ordered Hf0.8Zr0.2S0.2Te1.8 [Cm] by optB88-vdW => DOS within ~0.4 eV of E_F 0.268 states/eV per atom
Ti2NbSnS8 [P2/m], using the Hf2NbSnS8 cell parameters by optB88-vdW => DOS within ~0.4 eV of E_F 0.380 states/eV per atom
Sc4NiIn3 [P4/mmm], spins alternating (100) planes by DFT (PBEsol) => DOS within ~0.4 eV of E_F 0.791 states/eV per atom, largest atomic spin magnetic moment 0.000 Bohr magnetons, total energy relative to the FM-initialised calculation -9.89 meV per Ni atom
LaPdSb2 [P4/nmm] by HSE12 => DOS within ~0.4 eV of E_F 0.437 states/eV per atom
Sc2CoIn8 [P4/mmm] by rVV10 => DOS within ~0.4 eV of E_F 0.462 states/eV per atom
Mn7Pd9 [I4/mmm] by r2SCAN meta-GGA (remark: not the ground state) => DOS within ~0.4 eV of E_F 0.317 states/eV per atom, DOS spin polarization near E_F -20.15 %, largest atomic spin magnetic moment 4.185 Bohr magnetons
Mn2PtAl3 [Pmmm], ↑↑↓↓ spin order by HISS (remark: doubtful: it relaxed to a cell whose proportions differ from the given one's by over 8%) => DOS within ~0.4 eV of E_F 0.254 states/eV per atom, largest atomic spin magnetic moment 4.093 Bohr magnetons, relative total energy (ferromagnetic start = 0) -89.27 meV per Mn atom
ZrMo3S6Te2 [P3m1] by HSE06+D3(BJ) => DOS within ~0.4 eV of E_F 0.136 states/eV per atom
ZnGd3O [R-3m], using the MgGd3O cell parameters by LDA+U+SOC => DOS within ~0.4 eV of E_F 0.675 states/eV per atom, largest atomic spin magnetic moment 6.946 Bohr magnetons, magnitude of the largest atomic orbital magnetic moment 0.002 Bohr magnetons
HgSnAs2 [Cm] by HSE06 hybrid DFT (remark: doubtful) => DOS within ~0.4 eV of E_F 0.120 states/eV per atom
MoAu5 [P2/m], under biaxial strain of +1.6% in the (001) plane, other dimensions fixed by r2SCAN meta-GGA => DOS within ~0.4 eV of E_F 0.471 states/eV per atom, largest atomic spin magnetic moment 2.385 Bohr magnetons
ordered Mo0.5W2.5Ir2Ni [Cm], +1.2% isotropic strain within the (001) plane by HSE06 hybrid DFT => DOS within ~0.4 eV of E_F 0.565 states/eV per atom
Sn6Ge7C3 [Pm] by r2SCAN meta-GGA => DOS within ~0.4 eV of E_F 0.234 states/eV per atom
Sc6Mn3AlGa2C3 [C2/m], -2.4% uniaxial strain along [100] by DFT (PBEsol) => DOS within ~0.4 eV of E_F 0.441 states/eV per atom, elastic strain energy 5.480 meV/atom, stress along the uniaxial loading direction (positive for tension) -4.928 GPa
Au8Zn3 [C2/m] by optB86b-vdW => DOS within ~0.4 eV of E_F 0.261 states/eV per atom
Ta3WTi2C6 [P-3m1] by vdW-DF3-opt1 => DOS within ~0.4 eV of E_F 0.330 states/eV per atom